the reaction MoOI2* → MoOI* + I* on Mo(110) was studied in harmonic transition-state theory on optB88-vdW//rev-vdW-DF2 (remark: the same calculation in rev-vdW-DF2 missed its lab check on barriers), where its decadic logarithm of the forward rate coefficient in s⁻¹ at 200 °C equals 12.2, its decadic logarithm of the forward rate coefficient in s⁻¹ at 300 °C equals 12.2, its decadic logarithm of the forward rate coefficient in s⁻¹ at 400 °C equals 12.2 and its lg(k_rev/s⁻¹) at 300 °C, site-normalised, unit coverages equals 8.2.
CH* on the Si-terminated RhSi(011) surface (MnP structure type, axes b < a < c) was studied in r²SCAN+rVV10//rev-vdW-DF2 (remark: the same calculation in rev-vdW-DF2 missed its lab check), where its E_form using CH₄ gas and H₂ gas as references equals 2.06 eV.
splitting of SiHOC(CH₃)(CHC(CH₃)(O))* on Ru(0001) into co-product adsorbates acetylacetonate (acac*) and SiH* (acac: acetylacetonate) was studied in RPBE//rev-vdW-DF2, where its intrinsic activation energy of the surface step, from the adsorbed reactant equals 0.38 eV.
an isolated pair of neutral Ca and Se atoms (lowest electronic state found) was studied in scalar-relativistic r²SCAN, where its energy of the next electron configuration found above the lowest at 0.45 Å separation equals 0.04 eV, its energy of the next electron configuration found above the lowest at 0.5 Å separation equals 0.03 eV, its energy of the next electron configuration found above the lowest at 0.6 Å separation equals 0.03 eV, its energy of the next electron configuration found above the lowest at 0.7 Å separation equals 0.30 eV, its energy of the next electron configuration found above the lowest at 0.8 Å separation equals 0.87 eV and its energy of the next electron configuration found above the lowest at 0.9 Å separation equals 0.73 eV.
The reaction Hf(acac)3* + F* + Sn(acac)2(g) → Hf(acac)4* + SnF(acac)(g) at a top Hf atom (originally bonded to 6 F) on HfF₄(100) (1.52 nm² surface cell) was studied in ωB97M-V//r²SCAN+rVV10 (remark: not checked against measurements; a state may be metastable; crowded by its periodic images), where its energy change on ligand uptake equals 0.53 eV.
gaseous Ti(OMe)4(OMe2) was studied in PBE0-D3(BJ), where its shortest Ti-O bond length (center to ligand) equals 1.798 angstrom, its d_max(Ti-O), center to ligand equals 2.376 angstrom, its IAO charge on the central Ti equals 1.52 e and its net Bader charge on the Ti center equals 2.34 e.
a free-standing (100) film of 6 cation layers cut from β (C2/m) Ga2O3 (indexed on a 12.2 × 3.0 × 5.8 Å cell, 2×1 cell, with 2 NH3 taken up on each face per 35 Å² cell) was studied in one-shot HSE06 on r²SCAN+rVV10 orbitals and geometries (remark: not checked against measurements; some molecules are loosely bound and turn easily; sensitive to the arrangement of H), where its shift in bulk-based ionization potential from the bare-slab value (averaged over both surfaces) equals -2.14 eV.
The etch step (*Si)SiH(OH)2 + HF(g) + H2O(g) → *SiH + H2O(g) + SiHF(OH)2(g) (HF breaking the last Si-Si back bond, with H2O as the proton's relay) on Si(111) with one H on each top Si atom (1.15 nm² surface cell) was studied in rev-vdW-DF2//r²SCAN+rVV10 (remark: not checked against measurements), where its pre-reaction coadsorption energy of both molecules, negative when bound equals -1.04 eV, its ΔE_rxn (separated reactants → separated products) equals -1.27 eV, its ΔE from separated reactants to adsorbed products, prior to desorption equals -1.75 eV and its desorption energy (E_des) of both product molecules equals 0.48 eV.
the bond scission of adsorbed CH₃C(C)OH that gives CH₃C(C)O* and H* on rhodium (111) was studied in r²SCAN+rVV10//rev-vdW-DF2 (remark: the same calculation in rev-vdW-DF2 missed its lab check; the slab's lower magnetic state isn't used), where its intrinsic activation energy of the surface step, from the adsorbed reactant equals 0.63 eV.
Within B2GP-PLYP-D3(BJ)//ωB97X-D3(BJ), the FeI(CO)₄ + I channel of gas-phase FeI₂(CO)₄ dissociation (remark: not checked against measurements) is found to have a bond dissociation energy (BDE) at 0 K of 1.04 eV.
The adsorbed product of the step O-H* + (O)2BCl* → (O)3B* + HCl (earlier: BCl3 binds at O-H and loses Cl as HCl, then the grafted group loses Cl as HCl to another O-H) on amorphous SiO₂ surface at a coverage of 4.1 OH per nm² (coverage 0.69 × 10¹⁴ cm⁻²) was studied in r²SCAN on r²SCAN+rVV10 geometries (remark: one small patch, and a learned potential made the glass; the surface is metastable, as it has a lower form; the product may have lower forms), where its vacuum-level shift upon adsorption (vs. the adsorbate-free surface) equals -0.05 eV.
Within r²SCAN on r²SCAN+rVV10 geometries, a Cl atom (in Cl3MoO; bonded to Mo; accepting an H bond from O; one of 3 alike) of the adsorbed product of the step O-H* + MoOCl4 → O-MoOCl3* + HCl on hydroxylated α-Al2O3(0001), with 15.3 bridging OH per nm² (coverage 0.73 per nm²) (remark: the product may have lower forms) is found to have a Bader effective charge of chlorine in the ground state of -0.54 e, a Bader charge on Cl in the core-hole state, including the charge of the hole of 0.07 e, a ΔN_Bader of the adsorbate (core-hole state minus ground state, overestimates charge transfer) of 0.24 and a max–min spread in initial-state Cl 2p3/2 chemical shifts among like atoms of 0.39 eV.
Boron at the aluminum position (BAl) in AlSb (neutral defects at 1e20 cm⁻³) was studied in PBEsol (partly with r²SCAN force constants) + T-matrix and Boltzmann transport (remark: the same calculation in r2SCAN missed its lab check), where its mean phonon-defect scattering rate at 0.5 THz (force-constant perturbation only) equals 0.031 ns⁻¹, its mean phonon-defect scattering rate at 1 THz (force-constant perturbation only) equals 0.76 ns⁻¹, its mean phonon-defect scattering rate at 1.5 THz (force-constant perturbation only) equals 15 ns⁻¹, its mean phonon-defect scattering rate at 2 THz (force-constant perturbation only) equals 66 ns⁻¹ and its mean phonon-defect scattering rate at 3 THz (force-constant perturbation only) equals 61 ns⁻¹.
Within a collision-limit estimate on CCSD(T)//PBE0-D3(BJ) with Lindemann falloff, the gas-phase reaction Al(C2H5)2(MeCp) → Al(C2H5)(MeCp) + C2H5 (remark: not checked against measurements) is found to have a common logarithm of an upper bound to k in s⁻¹ at 300 °C, N₂ bath gas at 100 Pa of -6.9.
Within r²SCAN, zinc on the gallium site adjacent to silicon at the gallium position (ZnGa–SiGa) in InGaZnO₄ in P2/m, monoclinic (ordered rows of Ga and Zn, defect charge 0, C1 point symmetry) is found to have an average Si–O bond length over 4 bonds to the defect Si of 1.656 angstrom and a net spin magnetic moment of 0 Bohr magnetons.
Within ωB97M-V//ωB97X-D3(BJ), the gas-phase dissociative electron attachment e⁻ + Ru(cod)(CO)2 → Ru(cod)(CO)⁻ + CO (cod: 1,5-cyclooctadiene) (remark: not checked against measurements) is found to have a thermodynamic threshold energy at 0 K of 0.87 eV.
the gas-phase reaction Pt(MeCp)Me3 + SiH4 → Pt(MeCp)HMe2 + SiH3Me was studied in ωB97M(2)//PBE0-D3(BJ) (remark: not checked against measurements), where its 298 K reaction enthalpy equals -49.5 kJ mol⁻¹.
A surface O atom (bonded to 2 Hf, and to Hf of the adsorbate; 0.2 Å below the adsorbate-free surface's top heavy atom) beside intact adsorbed HfCl4 on fluorinated m-HfO₂(001) with 7.6 bridging F/nm² (coverage 0.95 × 10¹⁴ cm⁻²) was studied in r²SCAN ΔSCF on r²SCAN+rVV10 geometries (remark: its lab check passed, but had no case like this; one of several forms of this termination; the surface is metastable, as it has a lower form), where its BE(O 1s) relative to E_vac of the surface prior to adsorption (single-line experimental calibration) equals 536.55 eV, its oxygen 1s core-electron binding energy shift (ΔCEBE) from the same level in the substrate equals 0.11 eV, its initial-state contribution to the O 1s core-level shift relative to the substrate peak equals -0.08 eV and its core-hole screening contribution to the O 1s BE shift relative to the substrate signal equals 0.19 eV.
Within PBEsol, wz-Al₀.₇₅Sc₀.₂₅N with a cation-site Lu concentration of 8.33% (0 GPa, Al₃₂Sc₁₂Lu₄N₄₈ quasirandom supercell, single configuration) is found to have a longitudinal acoustic velocity along c (open circuit) of 7.82 km s⁻¹.
Within PBE0-D3(BJ)/SMD//B3LYP-D4 with no outer waters, the aqueous conversion of [Cu(C3H6NO2)(H2O)] (T-shaped, singlet, ligand bound by 1 amine N and 1 carboxyl O) to [Cu(C3H6NO2)(H2O)2] (T-shaped, singlet, ligand bound by 1 amine N) (balanced by liquid water; ligand, in any protonation state: β-alaninate) (remark: not checked against measurements) is found to have a change in standard Gibbs free energy at 25 °C of 11.7 kJ mol⁻¹.
Within r²SCAN+rVV10, the reaction Si-H + HBr → Si-Br + H2 of one molecule with one Si-H bond in hydrogenated amorphous silicon nitride (SiN:H) with 20% H (modelled as Si44N62H26) (at one 1.47 Å bond picked for a low transition state, with the attacked Si bonded to 1 H and 3 N, and the leaving H to 1 Si) (remark: the glass is a bond-switching model; the molecule splits at another bond first) is found to have a reaction zero-point correction ΔZPE (vs. free gas and empty glass, by-product outgassed) of -0.10 eV.
Within DD-PBE0 on HSE06 geometries, oxygen in an interstitial position adjacent to silicon on the nitrogen site (Oᵢ–Si_N) in β-Si₃N₄ (charge 0, spin 1/2, on the N site with 3 Si at a mean 1.74 Å, about C1 symmetry, nucleus: N with 3 Si at 1.69 to 1.75 Å, 2.9 Å from the atom with the most spin) (remark: this charge is never the stable one) is found to have a ¹⁴N Fermi contact hyperfine constant of 9.79 MHz, an axial part b of the ¹⁴N hyperfine interaction (A∥ = a_iso + 2b) of 2.12 MHz, a ¹⁴N NQCC of -1.80 MHz and a local spin population from Voronoi analysis of 0.048 electrons.
gaseous RhCp(CO)(N2) (name: carbonyl(cyclopentadienyl)(dinitrogen)rhodium) was studied in ωB97X-D3(BJ), where its shortest center-to-ligand Rh-C distance equals 1.855 angstrom, its longest center-to-ligand Rh–C distance equals 2.289 angstrom, its distance from the rhodium centre to a ligand nitrogen atom equals 1.973 angstrom, its angle at Rh between C and the center of the Cp ring equals 134 degrees, its ∠C–Rh–N equals 93 degrees and its Cp–Rh–N bond angle equals 133 degrees.
Within HSE06, amorphous oxide of gallium and zinc, metal atomic ratio 2:1 (remark: a learned potential made the glass) is found to have a Ga contribution to the VBM of 2 %, a Zn contribution to the VBM of 14 % and an O contribution to the VBM of 83 %.
Within HSE06, ScPdSi in Pnma, orthorhombic (r2SCAN-optimized geometry with lattice parameters b < a < c) is found to have a ballistic-limit conductance per cross-sectional area, current crossing the (001) plane of 0.226 ×10¹⁵ S/m², a ballistic-limit conductance per cross-sectional area, current crossing the (100) plane of 0.282 ×10¹⁵ S/m², a ballistic-limit conductance per cross-sectional area, current crossing the (010) plane of 0.613 ×10¹⁵ S/m², a ballistic-limit conductance per cross-sectional area, current crossing the (110) plane of 0.534 ×10¹⁵ S/m², a ballistic-limit conductance per cross-sectional area, current crossing the (101) plane of 0.275 ×10¹⁵ S/m² and a ballistic-limit conductance per cross-sectional area, current crossing the (011) plane of 0.548 ×10¹⁵ S/m².
NiRhAs in P4/nmm, tetragonal (relaxed using the r2SCAN functional) was studied in r²SCAN+SOC + Boltzmann transport with a constant mean free path (remark: the same calculation in r2SCAN missed its lab check), where its normal Hall coefficient at 295 K (low field along a, negative for n-type conduction) equals -4.26 ×10⁻¹⁰ m³/C, its low-field ordinary RH (295 K, H ∥ c) equals 0.767 ×10⁻¹⁰ m³/C and its orientationally averaged weak-field ordinary Hall coefficient at 295 K equals -2.59 ×10⁻¹⁰ m³/C.
Within r²SCAN, an O atom (bonded to 1 In and 2 Ga; 2.42 Å from the defect) at interstitial H (charge +1; as a hydroxyl; nearest metals In at 2.5 Å, In at 2.7 Å, Ga at 3.0 Å, In at 3.2 Å and In at 3.3 Å) in amorphous oxide with a metal composition of In:Ga:Zn = 1:4:1 (remark: not checked against measurements; a learned potential made the glass; without the cell's charged background, about 0.2 eV higher per unit of positive charge; with the core hole its sign may differ) is found to have a ΔEB(O 1s, initial state) with respect to the pristine-film O average of 0.03 eV and an initial-state O 1s core-level binding energy shift relative to the same atom in the defect-free structure of 0.15 eV.
the gas-phase reaction Si(SiH3)Cl3 → SiCl3 + SiH3 was studied in ωB97M-V//PBE0-D3(BJ), where its bond dissociation energy at 298 K (as an enthalpy) equals 328.2 kJ mol⁻¹, its reaction free energy at 298 K and 1 bar equals 279 kJ mol⁻¹, its reaction free energy at 500 K and 1 bar equals 245 kJ mol⁻¹ and its reaction free energy at 700 K and 1 bar equals 212 kJ mol⁻¹.
Within r²SCAN+rVV10, rock-salt AlN co-doped with 25 at.% Zn and 8.33 at.% W (cation basis) (0 GPa, Al₃₂Zn₁₂W₄N₄₈ quasirandom supercell, single configuration) is found to have a cell volume divided by the number of cation sites of 17.83 Å3.
An H atom (neighbours In at 1.79 Å (which has 5 O), Ga at 2.02 Å (5 O), Zn at 2.04 Å (4 O); nearest O at 2.37 and 2.41 Å) at an O vacancy holding one H (charge 0; as H on metal; the missing O was bonded to 1 In and 2 Ga; nearest metals In at 1.5 Å, Ga at 1.8 Å, Zn at 2.3 Å, Ga at 2.8 Å and Zn at 3.7 Å) in amorphous oxide with a metal composition of In:Ga:Zn = 1:2:1 was studied in r²SCAN (remark: a learned potential made the glass; this form is never the stable one in HSE06), where its s-like net spin within the atom's PAW radius equals 0.006 electrons.
Within r²SCAN, OsAl in Pm-3m (remark: not checked against measurements) is found to have an e-ph coupling constant of 0.455, a transport lambda from the Eliashberg transport spectral function, 2∫α²_trF(ω)/ω dω of 0.439 and a logarithmic mean phonon energy, ω_log of 15.1 meV.
the C40 TaSi₂(0001)/C40 TaSi₂(0001) interface with 3.4 × 10¹⁴ O atoms/cm² (bottom layer named first, in-plane close-packed directions parallel) was studied in PBEsol (remark: the same calculation in r2SCAN missed its lab check; an idealized interface; the parted faces rebuild), where its work of separation W_sep at the weakest plane equals 3.42 J/m^2.